## non-crystalline In-Ga oxide of metal composition In:Ga = 1:2, O atom (of a hydroxyl; neighbours Ga at 1.85 Å (which has 4 O), In at 2.25 Å (4 O); H at 0.973 Å; 0.97 Å from the defect) at interstitial H (charge -1; as a hydroxyl; nearest metals Ga at 2.5 Å, Ga at 2.6 Å, In at 2.7 Å, In at 3.2 Å and Ga at 3.2 Å)
DFT (r2SCAN) results
remark: not checked against measurements; a learned potential made the glass; metals trap two of the electrons, and in HSE06 such forms are almost never as stable as charge +1; without the cell's charged background, about 0.2 eV higher per unit of positive charge; with the core hole its sign may differ
initial-state O 1s binding-energy shift (relative to its element's mean in the defect-free film): 0.44 eV
initial-state O 1s binding-energy shift (relative to the same atom without the defect): 0.09 eV

## amorphous In-Ga oxide (In:Ga = 1:5), O atom (bonded to 1 In and 3 Ga; to 1 In and 2 Ga without the defect; 3.06 Å from the defect) at an O vacancy (charge +2; the missing O was bonded to 3 Ga; nearest metals Ga at 1.9 Å, Ga at 2.2 Å, Ga at 2.8 Å, Ga at 3.0 Å and Ga at 3.3 Å)
DFT (r2SCAN) results
remark: not checked against measurements; a learned potential made the glass; includes a lasting rearrangement of the glass; without the cell's charged background, about 0.2 eV higher per unit of positive charge; with the core hole its sign may differ
initial-state O 1s binding-energy shift (relative to its element's mean in the defect-free film): -0.30 eV
initial-state O 1s binding-energy shift (relative to the same atom without the defect): -0.38 eV

## amorphous mixed oxide of indium, gallium and zinc in the atomic proportions 2:1:3, O atom (bonded to 1 In, 1 Ga and 1 Zn; 3.20 Å from the defect) at interstitial H (charge -1; as H on metal; nearest metals Ga at 1.6 Å, In at 1.9 Å, Zn at 2.7 Å, Zn at 3.0 Å and Ga at 3.2 Å)
DFT (r2SCAN) results
remark: not checked against measurements; a learned potential made the glass; usually not the lowest form at this charge; without the cell's charged background, about 0.2 eV higher per unit of positive charge; with the core hole its sign may differ
initial-state O 1s binding-energy shift (relative to its element's mean in the defect-free film): -0.46 eV
initial-state O 1s binding-energy shift (relative to the same atom without the defect): -0.13 eV

## non-crystalline Ga-Zn oxide of metal composition Ga:Zn = 5:1, O atom (bonded to 3 Ga; 2.56 Å from the defect) at interstitial H (charge -1; as H on metal; nearest metals Ga at 1.7 Å, Zn at 1.7 Å, Ga at 3.0 Å, Ga at 3.1 Å and Ga at 3.2 Å)
DFT (r2SCAN) results
remark: not checked against measurements; a learned potential made the glass; usually not the lowest form at this charge; includes a lasting rearrangement of the glass; without the cell's charged background, about 0.2 eV higher per unit of positive charge; with the core hole its sign may differ
initial-state O 1s binding-energy shift (relative to its element's mean in the defect-free film): 0.06 eV
initial-state O 1s binding-energy shift (relative to the same atom without the defect): -0.40 eV